Calculated properties

Crystal	Space group	System	Method	Remark	Result
tungsten	#223	one carbon atom captured by a single vacancy, energetically preferred site on the W sublattice	RPBE on rescaled r2SCAN geometries	not checked against measurements	log10 of the vacancy concentration per host atom required to trap 50% of the C at 100 °C -23.1; log10 of the vacancy concentration per host atom required to trap 50% of the C at 400 °C -12.7; log10 of the vacancy concentration per host atom required to trap 50% of the C at 800 °C -8.0
a-HfO2 (6.7 F/nm²)	-	Cl atom (bonded to Al, and to Hf of the surface; one of 2 alike) of intact adsorbed AlCl3, adsorbate coverage of 0.84 per nm²	HSE06 ΔSCF on r2SCAN+rVV10 geometries	its lab check passed, but had no case like this; one small patch, and a learned potential made the glass; the surface is metastable, as it has a lower form	Cl 2p3/2 core ionization energy (relative to the vacuum level of the surface with no adsorbate, calibrated using one experimental peak) 205.95 eV
unsupported (111) nanosheet comprising 6 cationic layers of orthorhombic Pca21-HfO2	-	P ∥ c, 1 × (OH⁻ at +P, H⁺ at −P), 2 Al_Hf + 1 V_O per 45 Å² cell, dopants in the −P surface cation layer	PBEsol on r2SCAN+rVV10 geometries	the same calculation in r2SCAN+rVV10 missed its lab check; includes a lasting rearrangement of the host; the doped film is only metastable with the dopants in the middle	segregation energy relative to the film center (negative = favorable) -0.672 eV per Al
MoO2Cl2* + B* → MoO2Cl* + BCl* on Mo(321) (16.2 B/nm² precoverage)	-	surface cell area 1.11 nm²	rev-vdW-DF2	the barrier may be far too high, as the path may not begin at the reactant's lowest pose; the surface itself rearranges; the layer rearranges into a higher form than its reference, and a lower one may exist; the search may have missed a lower arrangement of the layer	Mo-Cl bond length in the transition state (breaking bond) 3.56 Å; chlorine-boron distance in the activated complex (bond being formed) 2.33 Å; TS imaginary mode frequency with a frozen slab (absolute value) 132 cm-1; q_ads(TS), net Bader charge -1.50 e; E_ZPE(TS) − E_ZPE(IS) -0.02 eV
TiSi2	Cmcm	interstitial Zn	optB86b-vdW on r2SCAN geometries	not checked against measurements	dissolution energy of Zn, referenced to bulk Zn 3.57 eV
step from cyclo[CCCH2CHCHCHCHCH]* and O* (initial state) to cyclo[CCCH2CHCCHCHCH]* and OH* (final state) on the Rh(100) facet	-	-	harmonic transition-state theory on RPBE//rev-vdW-DF2	-	log₁₀(k_1/s⁻¹), forward step, per site with θ = 1 for each adsorbed reactant, T = 200 °C -0.6; log₁₀(k_1/s⁻¹), forward step, per site with θ = 1 for each adsorbed reactant, T = 300 °C 1.7; log₁₀(k_1/s⁻¹), forward step, per site with θ = 1 for each adsorbed reactant, T = 400 °C 3.4; log₁₀(k_−1/s⁻¹), reverse step, per site with θ = 1 for each reacting adsorbate, T = 300 °C 1.3
Pd2Al3	P-3m1	free-standing 0.21 nm thick (11-20) film, 1 atomic layer, 300 K, current along [1-100]	PBEsol on rescaled r2SCAN geometries	not checked against measurements	ballistic conductance normalised to width 2.85 G₀/nm; Sharvin conductance per unit cross section G_Sh/A 1.05 ×10¹⁵ S/m²; ballistic G/A as a fraction of the bulk value 1.84; CRTA conductivity divided by the bulk value at identical τ 1.36
single adatom of Bi at a step of type A (square microfacet) on Au(111)	-	-	RPBE	the same calculation in r2SCAN+rVV10 missed its lab check on metal adatoms	E_ads at the step foot (vs. free atom, negative = bound) -2.880 eV
indium gallium zinc oxide	#160	Zn-site Pt, modeled as ordered, net defect charge +2 e, 2S = 2, defects at 1 × 10²⁶ m⁻³, scattering by free carriers omitted	HSE06 (partly with r2SCAN force constants) + T-matrix and Boltzmann transport	the same calculation in r2SCAN missed its lab check on dopants that give free carriers; leaves out scattering by the defect's spin or reorientation; the real, disordered material conducts heat much less well	mean phonon-defect scattering rate at 1.5 THz (mass perturbation only) 4.2 ns⁻¹
amorphous 1:2:1 indium-gallium-zinc oxide	-	O atom (bonded to 1 In and 2 Ga; 3.13 Å from the defect) at an O vacancy (charge +2; the missing O was bonded to 1 In, 1 Ga and 1 Zn; nearest metals Zn at 2.4 Å, Ga at 2.8 Å, In at 2.9 Å, Ga at 3.1 Å and Ga at 3.2 Å)	DFT-r2SCAN	not checked against measurements; a learned potential made the glass; without the cell's charged background, about 0.2 eV higher per unit of positive charge; with the core hole its sign may differ	O 1s binding energy shift in the initial-state approximation, relative to the O mean in the pristine film 0.82 eV; O 1s BE shift (initial state only, same atom, defective minus pristine) 0.22 eV
Ga-site vacancy close to the Al2O3/In0.5Ga0.5As(001) interface (As-terminated substrate)	-	5.4 Å from interface 1 toward the In0.5Ga0.5As bulk, top As-terminated (001) In0.5Ga0.5As/Al2O3 boundary, bonds to 4 As	TASK	one site in one model; one charge is only metastable; the defect moves or rebonds away from this site; the same calculation in HSE06 missed its lab check	defect transition level (+3/+2) above E_V of In0.5Ga0.5As -0.06 eV; defect transition level (+3/+1) above E_V of In0.5Ga0.5As -0.28 eV; defect transition level (+2/+1) above E_V of In0.5Ga0.5As -0.51 eV
single Hf atom on freestanding 1T-TiS2 monolayer with two S vacancies at nearest sites on opposite faces	-	-	r2SCAN+rVV10	this method missed its lab check; the empty opening is metastable	E_TS − E_free atom for penetration through the sheet -5.90 eV; energy change on moving one Hf atom from the bulk to the transition state for crossing the sheet 0.79 eV; energy difference between the penetration transition state and an adatom on the pristine sheet, positive if the transition state is higher 0.80 eV
ordered Hf0.5Zr0.5O2	#7	complex of Hf-site Sr and H in an interstitial position, polar orthorhombic, layer-by-layer Hf/Zr ordering on (001), defect charge -3	DFT-r2SCAN	such values missed their lab check, which had only other elements	initial-state Zr 3d core-level binding energy shift relative to the pristine crystal for an atom 2.6 Å from the defect center -0.71 eV
amorphous 1:1:2 indium-gallium-zinc oxide	-	O atom (neighbours Ga at 1.81 Å (which has 4 O), Zn at 1.96 Å (4 O), In at 2.02 Å (5 O)), melt-quench model no. 8, without defects, 1 eV smearing, energy calibration from the experimental ZnO peak position	r2SCAN with a full core hole	such values missed their lab check; a learned potential made the glass	X-ray absorption onset E_onset at the O K edge (0.25 Mb criterion) 531.93 eV; intensity-weighted mean energy of the O K-edge absorption (528–548 eV) 538.57 eV; O K-edge NEXAFS peak position (1st of 2) 533.1 eV; photon energy of O K-edge absorption peak 2 of 2 536.0 eV
amorphous indium-gallium oxide (1:2 In:Ga)	-	O atom (bonded to 2 In and 2 Ga at 1.87 to 2.36 Å), defect-free, melt-quenched sample 6	LAK on r2SCAN geometries	such values missed their lab check; a learned potential made the glass	¹⁷O quadrupolar coupling constant C_Q -2.51 MHz
aqueous H2O2–NH3 oxidation of the Ge–H bond of Ge(GeH3)3–H as a molecular model of germanium	-	3 additional explicit water molecules, 1 M preassociated etchant, single-step oxidation	ωB97M-V/SMD//B3LYP-D4	this method missed its lab check	ΔE_el(separated reactants → reactant complex) -32.2 kJ mol⁻¹; electronic energy ΔE of the product complex referenced to the free reactants -388.9 kJ mol⁻¹
Cu3Al	Pmmn	free-standing 1.16 nm thick (010) film, with the a axis shorter than b, 9 atomic layers, both faces Al/Cu-terminated	DFT-r2SCAN	-	relaxed interlayer distance between layers 1 and 2 from the top 1.153 Å; relaxed interlayer distance between layers 2 and 3 from the top 1.360 Å; relaxed interlayer distance between layers 3 and 4 from the top 1.260 Å
clean GaSb(110)	-	etch step XeF2(g) → 2 F (each on 1 Ga) + Xe (near the surface, with no covalent bond to it) (XeF2 breaking its Xe-F bond), 1.58 nm² surface cell	r2SCAN+rVV10	not checked against measurements; no saddle was found	barrier height above the first point on the reaction path 0.00 eV
amorphous indium-zinc oxide (5:1 In:Zn)	-	In atom (bonded to 6 O at 2.08 to 2.23 Å), defect-free, melt-quenched sample 3	LAK on r2SCAN geometries	such values missed their lab check, which had only other elements; a learned potential made the glass	C_Q(¹¹⁵In) 140 MHz
carbon	#227	sodium interstitial at the 30° Shockley partial, Burgers vector 1/6⟨112⟩, line along ⟨110⟩, glide plane (111), core structure: glide set, with its core atoms paired along the line, one defect per 10.1 Å of line	DFT-r2SCAN	-	d_NN(Na), bulk, q = +1 1.73 Å; Löwdin charge of Na in the bulk, charge state +1 0.86 e
amorphous SiO2 with 4.1 OH per nm²	-	etch step (*O)2Si(OH)2 + HF(g) + NH3(g) → (*O)SiF(OH)2 + *OH + NH3(g) (HF breaking the Si-O back bond, with NH3 as the proton's relay), at a site where one Si atom starts bonded to O at 1.60, O at 1.63, O at 1.64, O at 1.64 Å, 1.45 nm² cell	HSE06-D3(BJ)//r2SCAN+rVV10	r2SCAN+rVV10 missed its lab check on barriers; a higher saddle may lie on the way; one patch of a glass that a learned potential made; one site of one small amorphous model; the saddle covers only a later part of the step; the surface is metastable, as it has a lower form	energy barrier from the adsorbed state 0.71 eV; E_TS − E_separated reactants -1.05 eV
silicon nitride	#159	α-Si3N4-type, shear plane (11-20), shear direction [0001], stress-free in all other components	DFT-r2SCAN	this method missed its lab check; the indices depend on the axes' setting, which may be turned 180° about c from the usual one	ideal shear strength (first maximum of the true stress) 32.5 GPa; τ_ideal/G 0.238
amorphous Ga2O3	-	O atom (neighbours Ga at 1.81 Å (which has 4 O), Ga at 1.82 Å (4 O), Ga at 1.92 Å (3 O); 3.01 Å from the defect) at an O vacancy (charge 0; the missing O was bonded to 3 Ga; nearest metals Ga at 1.6 Å, Ga at 1.6 Å, Ga at 2.7 Å, Ga at 3.1 Å and Ga at 3.6 Å)	DFT-r2SCAN	such values missed their lab check; a learned potential made the glass	¹⁷O quadrupolar coupling constant C_Q 5.40 MHz; asymmetry parameter η of the electric field gradient tensor 0.13
α-In2Se3-like In2Te3 homobilayer in AcBbA BcCaB registry (bottom layer tetrahedral side up, top layer tetrahedral side down)	-	site letters run upward through the stack, cations lowercase and anions uppercase	HSE06-D3(BJ) on r2SCAN+rVV10 geometries	not checked against measurements; a layer's own planes slip at some shifts, so it may keep its form only by symmetry	electrostatic potential offset between vacuum plateaus (top minus bottom) -29.0 mV
WS2	-	recoiling S atom, 2H polytype, bonded to 3 W, 150-atom cell at 0 K, at r2SCAN+rVV10's lattice, kicked about 3° off [000-1], 128° from pointing at a bonded neighbour, on a line that passes 0.2 Å from the W atom 4.7 Å ahead, one trajectory after a recoil of 9.09 eV	PBEsol on r2SCAN geometries	not checked against measurements	trajectory maximum of E_pot − E_pot(perfect crystal) 8.03 eV
O vacancy with added 2 H near the interface of Al-doped HfO2/SiO2 on Si(001)	-	0.5 Å into the amorphous SiO2 from interface 2, the first interface of SiO2 with HfO2	DFT-r2SCAN	one site in one model; one charge is only metastable; the passivant doesn't stay bonded at the defect; the same calculation in HSE06 missed its lab check	(+2/0) charge transition level above the Si VBM -0.64 eV
the gas-phase ligand exchange Rh(acac)(cod) + SiCl4 → Rh(cod)Cl + SiCl3OC(CH3)(CHC(CH3)(O))	-	acac: acetylacetonate, cod: 1,5-cyclooctadiene	ωB97M-V//ωB97X-D3(BJ)	not checked against measurements	Δ_rH(298 K) 70.6 kJ mol⁻¹; reaction Gibbs energy Δ_rG at 100 °C and 1 bar 58.6 kJ mol⁻¹; reaction Gibbs energy Δ_rG at 200 °C and 1 bar 55.6 kJ mol⁻¹; reaction Gibbs energy Δ_rG at 300 °C and 1 bar 52.6 kJ mol⁻¹; reaction Gibbs energy Δ_rG at 400 °C and 1 bar 49.6 kJ mol⁻¹
ruthenium metal	#194	(0001) cleavage through a layer of substitutional Cu on Ru sites, 15.79 Cu atoms/nm² (1 per primitive in-plane cell), charge-neutral supercell, cleaved between atomic layers 2.13 Å apart	PBEsol on rescaled r2SCAN geometries	not checked against measurements	change in rigid work of separation per Cu atom relative to the pure crystal -0.81 eV; peak cohesive stress in unrelaxed cleavage, approximated by the stress at r2SCAN's peak-stress opening 28.3 GPa; peak traction change Δσ_max/σ_max,0 relative to the pure crystal (estimated at the r²SCAN peak opening) -31.3 %
H adatom on Al-terminated RuAl(100) at an Al precoverage of 9.3 nm⁻²	-	surface cell area 1.07 nm²	r2SCAN+rVV10//rev-vdW-DF2	the same calculation in rev-vdW-DF2 missed its lab check on clean surfaces; the clean surface was searched harder than the layer	adsorption energy difference from the bare surface (positive if weaker) -0.08 eV
Si–O scission (cluster: Si(CH3)(OH)2-OSiH3, model for: low-k OSG, etchant: aq. HF2⁻)	-	no added explicit water, 1 mol L⁻¹ etchant, associative reaction path	B3LYP-D4/C-PCM	this method missed its lab check; with so few waters the barrier may be far off	ΔG(lower → upper point) at T = 25 °C using the barrier-determining pair from ωB97M-V 58.7 kJ mol⁻¹
monoclinic-phase WO3(001) with no adsorbates	-	reaction AlMe3 → AlMe2* + Me* (dissociative adsorption), 1.08 nm² surface cell	r2SCAN+rVV10	-	difference in zero-point energy between the transition state and the separated reactants 0.09 eV; ZPE correction to the reaction energy, separated reactants → product 0.11 eV
amorphous gallium-zinc oxide (1:5 Ga:Zn)	-	Zn atom (bonded to 4 O; to 5 O without the defect; 2.44 Å from the defect) at an O vacancy (charge +2; the missing O was bonded to 4 Zn; nearest metals Zn at 1.9 Å, Zn at 2.0 Å, Zn at 2.3 Å, Zn at 2.4 Å and Ga at 2.9 Å)	LAK on r2SCAN geometries	such values missed their lab check; a learned potential made the glass	⁶⁷Zn quadrupole coupling C_Q (eQV_zz/h) 17.9 MHz